r2SCAN + transition-state theory predicts that the V_O+H complex in a-InSiO with In:Si = 5:1 (mean over sites) (remark: a learned potential made the glass; not checked against measurements; in r2SCAN it would probably ionise first at some sites) has a log₁₀ Γ (Γ in s⁻¹), minimum-barrier H hop between metal sites, charge +1, T = 100 °C of -4.7, a log₁₀ Γ (Γ in s⁻¹), minimum-barrier H hop between metal sites, charge +1, T = 250 °C of 0.4 and a log₁₀ Γ (Γ in s⁻¹), minimum-barrier H hop between metal sites, charge +1, T = 400 °C of 3.3.

r2SCAN on r2SCAN+rVV10 geometries predicts that the reaction Hf-O + H2 → Hf-H + H-O of one molecule with one Hf-O bond in amorphous La2Hf2O7 network (at one 2.15 Å bond picked for a low transition state and for a low product, with the attacked Hf bonded to 6 O, and the leaving O to 2 Hf and 2 La at angles of 90°, 123° and 126° to the bond) (remark: barely checked against measurements; a learned potential made the glass; other bonds change too; probably about 0.2 eV too low, to judge by coupled cluster on molecules; the search is unsure in glasses with a metal) has an E_TS − E(lowest state of the molecule beside the bond) of 0.12 eV.

HSE06 on r2SCAN+rVV10 geometries gives Zn-substituted polar orthorhombic ZrO2 with Zn on 3.12% of cation sites and 1.56% of the O sites vacant to compensate it ((111) film at +2% biaxial strain, one quasi-random Zr31ZnO63 cell, uniform polarization reversal with oxygen crossing the cation planes, through Pbcm) a calculated band gap (at the transition state) of 4.84 eV.

transition-state theory on ωB97M-V//r2SCAN+rVV10 gives the etch step (*O)3SiF + HF(g) + HF(g) → (*O)2SiF2 + *OH + HF(g) (HF breaking the Si-O back bond, with a second HF as the proton's relay) on α-cristobalite SiO2(101) with 4.9 single silanols per nm² (1.63 nm² cell) (remark: r2SCAN+rVV10 missed its lab check on barriers) a log10(k/s⁻¹) from the adsorbed state at 25 °C of -12.3, a log10(k/s⁻¹) from the adsorbed state at 250 °C of -1.9 and a log10(k/s⁻¹) from the adsorbed state at 600 °C of 3.6.

r2SCAN with HSE06 band edges gives Fe_La in A-type La2O3 (with the pure elements as reservoirs) (remark: not checked against measurements) a midgap formation energy of 5.68 eV and a lowest-formation-energy charge state at midgap of 0.00 e.

ωB97M-V/SMD//B3LYP-D4 gives the Ge-H bond of GeH3-H broken by aqueous OH⁻ in the presence of N(CH3)4⁺ (3 further explicit waters, etchant at 1 mol/L, its parts already together, associative path) (remark: this method missed its lab check; no saddle was found, so a constrained structure stands in for it) an electronic energy ΔE of the second TS (rupture of the Ge–H bond) measured from the separated reactants of 74.4 kJ/mol.

r2SCAN molecular dynamics gives the recoil ejection of TiO2 from the surface of initially bare TiN(100), then modified (N replaced by 2 O: 1.4 per nm²) (kick along the outward normal to the group TiO2 as a whole with ligands that it shared with its neighbours, which has 4 Ti-N and 4 O-Ti bonds to the surface and whose Ti lies 1.65 Å below the highest atom, 0.71 nm² cell at 0 K, one trajectory after a recoil of 13.15 eV) a peak restoring force F_max on TiO2 of 5.32 eV/Å, an upward displacement of the TiO2 at maximum restoring force of 0.960 Å, a θ of ejected TiO2 (from the normal, on clearing the surface) of 29 degrees, a parallel kinetic energy E_∥ of TiO2 on clearing the surface of 0.37 eV, a kinetic energy of TiO2 in its center-of-mass frame as it clears the surface of 1.64 eV and a substrate kinetic energy as TiO2 escapes from the surface of 0.56 eV.

DD-r2SCAN gives the Li_Ga–Mg_Ga center in wurtzite GaN (net spin 1 μB at charge 0 and 2 μB at charge -1, in a metastable form at charge -1) (remark: such values missed their lab check) a spectral width of the emission at T = 0 K (h⁺ capture, initial q = -1) of 0.44 eV.

harmonic transition-state theory on RPBE//rev-vdW-DF2 predicts that the reaction SiHOC(CH3)(CHC(CH3)(O))* → SiOC(CH3)(CHC(CH3)(O))* + H* on Pt(111) has a log10(k_f/s⁻¹) at 200 °C of 8.9, a log10(k_f/s⁻¹) at 300 °C of 9.7, a log10(k_f/s⁻¹) at 400 °C of 10.2 and a lg(k_rev/s⁻¹) at 300 °C, site-normalised, unit coverages of 9.6.

transition-state theory on r2SCAN+rVV10 gives the reaction O-H* + SiH2Cl2 → O-SiH2Cl* + HCl (first ligand exchange) on hydroxylated wurtzite ZnO(10-10), with 3.0 terminal OH, 3.0 bridging OH and 3.0 H2O per nm² (1.34 nm² cell) (remark: this method missed its lab check on barriers; a higher saddle may lie on the way) a log10 of the rate in s⁻¹ per unoccupied site for gas-phase reactant at 1 Torr crossing the barrier at 200 °C of 2.8, a log10 of the rate in s⁻¹ per unoccupied site for gas-phase reactant at 1 Torr crossing the barrier at 300 °C of 2.5, a log10 of the rate in s⁻¹ per unoccupied site for gas-phase reactant at 1 Torr crossing the barrier at 400 °C of 2.4, a log10(k/s⁻¹) from the adsorbed state at 100 °C of 1.6, a log10(k/s⁻¹) from the adsorbed state at 200 °C of 4.0 and a log10(k/s⁻¹) from the adsorbed state at 300 °C of 5.6.

HSE06 + one-dimensional multiphonon theory gives Cr_Si in sinoite (Si2N2O) (net spin 3 μB at charge -3 and 4 μB at charge -4) (remark: one charge is never the lowest (negative U); the same atoms are lower as another defect; the spin is unsure; an unsure charge correction; the repulsion is overstated; such values missed their lab check badly, and real capture can be far faster) an electron trapping cross-section at 300 K, direct multiphonon mechanism, trap charge -3 before capture of 4.8e-24 cm², an electron trapping cross-section at 450 K, direct multiphonon mechanism, trap charge -3 before capture of 7.7e-23 cm², a direct multiphonon electron capture coefficient at 300 K for the defect in charge state -3 of 8.3e-17 cm³/s and an activation energy of the electron capture cross-section near 300 K, charge state -3 of 0.19 eV.

r²SCAN predicts that a Ga atom (bonded to 4 O; to 5 O without the defect; 3.50 Å from the defect) at an O vacancy (charge +2; the missing O was bonded to 2 In and 1 Zn; nearest metals Zn at 2.4 Å, Zn at 2.6 Å, In at 2.7 Å, In at 3.0 Å and In at 3.1 Å) in amorphous indium gallium zinc oxide with an atomic ratio of In:Ga:Zn = 2:1:3 (remark: such values missed their lab check; a learned potential made the glass) has a nuclear quadrupole coupling constant C_Q of ⁷¹Ga of -13.6 MHz and an asymmetry parameter η of the electric field gradient tensor of 0.11.

r²SCAN gives ZnO (space group P63mc) doped with 1.2×10²¹ cm⁻³ V (2.78% of the Zn sublattice) (periodic array of neutral dopants, at the undoped r2SCAN lattice, no spin-orbit coupling) (remark: not checked against measurements) an electron Fermi energy (E_F − E_c) from the unperturbed host band structure at the same carrier concentration of 1.216 eV and a rigid-band density of states at the Fermi level of the undoped host at the same electron concentration of 2e+21 per eV per cm³.

r2SCAN ΔSCF on r2SCAN+rVV10 geometries gives a C atom (in C8H21N2Si; bonded to 3 H and C; one of 6 alike) of reacted SiH2(NHtBu)2 (split into C8H21N2Si (on Mo) and H (on Mo)) on pristine molybdenum (110) substrate (coverage 0.65 per nm²) (remark: not checked against measurements; other products may be lower) a core-level C 1s binding-energy shift (relative to C bonded to 3 H and C in gaseous SiH2(NHtBu)2, after adding the adsorbate-free surface's work function) of -0.88 eV, an initial-state part of the C 1s shift (relative to C bonded to 3 H and C in gaseous SiH2(NHtBu)2, after adding the adsorbate-free surface's work function) of 1.37 eV and a final-state (screening) part of the C 1s shift (relative to C bonded to 3 H and C in gaseous SiH2(NHtBu)2, after adding the adsorbate-free surface's work function) of -2.25 eV.

r2SCAN+rVV10 gives initially clean GaAs(110) after adsorption of 11.8 F atoms per nm² (1.35 nm² cell) (remark: a rebuilt layer, which a real surface needn't reach) a mean Bader charge before the modification, lifted surface Ga bonded to 6 F of the added atoms of 0.68 e and a mean q_Bader(Ga) after modification, lifted surface Ga bonded to 6 added F atoms of 2.22 e.

PBEsol on r2SCAN geometries gives vacancy-assisted Li migration in Ta2C (P-3m1) (on Ta's site, paired with a vacancy of Ta, rich limits set by the pure elements or spontaneous vacancies, ignoring other compounds) (remark: the same calculation in r2SCAN missed its lab check; diffusion in real samples may be far faster) an activation energy of diffusion with equilibrium vacancies, Ta-rich of 8.27 eV and an activation energy of diffusion with equilibrium vacancies, C-rich of 7.27 eV.

HSE06 (relaxed in HSE06) predicts that interstitial H in amorphous In-Sn-O with an In/Sn atomic ratio of 5/1 (155-atom sample no. 6) (remark: a learned potential made the glass; not checked against measurements; the RPA puts such levels lower in energy) has a conduction band minimum minus the (+1/-1) transition level from the lowest formation energy over sites in each charge state (only the hydride included for -1) of -1.50 eV and an E_CBM − ε(+1/-1), each charge state in its own ground-state site of -1.30 eV.

r²SCAN predicts that an In atom (bonded to 6 O; 3.28 Å from the defect) at interstitial H (charge +1; as a hydroxyl; nearest metals Zn at 2.4 Å, In at 2.6 Å, In at 2.7 Å, Zn at 2.9 Å and Zn at 3.0 Å) in amorphous In-Ga-Zn oxide (In:Ga:Zn = 1:1:2) (remark: such values missed their lab check, which had only other elements; a learned potential made the glass) has a ¹¹⁵In C_Q of -165 MHz and an asymmetry parameter η of the electric field gradient tensor of 0.82.

rev-vdW-DF2 gives Ni in place of one Ti atom 0.8 Å below the Si/Ti-terminated TiSi(210) surface (axes b < c < a) a vertical position of Ni above the clean surface's outermost atoms of -1.06 Å, a Ni displacement from the ideal lattice site of 0.23 Å, a r(Ni–nearest Si) of 2.29 Å, an AIM atomic charge q_Ni of -0.24 e and a max. host atom displacement of 0.13 Å.

HSE06 on r2SCAN geometries gives InAlP2 (P-4m2) with Sn on 6.25% of the Al sites (6.8×10²⁰ cm⁻³) (ordered alloy, periodic array of neutral dopants, at the undoped r2SCAN lattice, no spin-orbit coupling) (remark: not checked against measurements) a shift of the valence band maximum on doping, referenced to the host atomic cores of -0.023 eV, a remaining spectral weight at the top of the valence band of 99 %, a tin character of the valence band edge of 0.6 %, an E_v(minority spin) − E_v(majority spin) of 0.018 eV, a doping-induced conduction band edge shift (aligned at the host cores) of -0.031 eV and a CBM spectral weight of 99 %.

TASK predicts that a Si vacancy near the interface of SiO2 on Si(111) (1.5 Å into the Si from interface 2, at a site bonded to 4 Si) (remark: one site in one model; shallow levels aren't counted; includes a wider rearrangement of the stack; the carrier is trapped on other atoms nearby) has a most stable defect charge state with the Fermi energy at the top of the silicon valence band of 0.00 e and a q at E_F = E_CBM of Si of -1 e.

HSE06 predicts that an O vacancy near the interface of amorphous SiO2 on β-Ga2O3(-201) (1.3 Å into the amorphous SiO2 from interface 2, at a site bonded to 2 Si) (remark: one site in one model) has a total spin magnetic moment (q = +2) of 0.00 Bohr magnetons and a R_min(Si-Si) across the vacancy (charge +2) of 4.44 Å.

r2SCAN+rVV10 predicts that one Sr atom on free-standing monolayer 1H-WS2 with a vacancy of one W and all its six S neighbours (remark: this method missed its lab check; the empty opening is metastable) has an adsorption energy at the most stable site, relative to the isolated atom (positive = bound) of 5.77 eV, an E_TS (through-sheet penetration, free atom = 0) of -4.81 eV, an E_f at the lowest-energy site (μ_Sr = bulk Sr) of -3.80 eV, an energy of the penetration transition state referenced to bulk Sr of -2.83 eV, a relative energy of the deepest site (zero: adatom on pristine sheet) of -4.52 eV and a relative energy of the pass-through transition state (zero: adatom on pristine sheet) of -3.55 eV.

BEEF-vdW + harmonic transition-state theory on rescaled rev-vdW-DF2 geometries and vibrations gives inward diffusion of C at the Si/Ti-terminated C54-TiSi2(131) surface (axes a < b < c, 1.4 C atoms/nm², from its most stable site up to 2.15 Å deep to that 2.15 to 4.3 Å deep) (remark: not checked against measurements; a host atom moved far off its site) a log₁₀[k(200 °C)/s⁻¹] of -2.1, a log₁₀[k(300 °C)/s⁻¹] of 0.5 and a log₁₀[k(400 °C)/s⁻¹] of 2.4.